SrMg2SbBi (P3m1) / LDA / Θ$_D$ (elastic) 242.6 K
Ti$_4$NbCo (P4/mmm, no. 123) / PBEsol / density of states within about 0.2 eV of the Fermi energy 1.136 states/eV per atom / spin polarization around the Fermi energy -0.30 % / G$_{Hill}$ 37.64 GPa / E$_{VRH}$ 103.9 GPa / elastic stiffness constant C$_{11}$ 223.7 GPa / elastic stiffness constant C$_{12}$ 99.56 GPa